First-principles data

| Compound | System | Method | Remark | Most negative stable charge state [e] |
|---|---|---|---|---|
| monoclinic HfO2 | (N_O + F_O) complex | DFT-HSE06 | shallow levels aren't counted | -1 |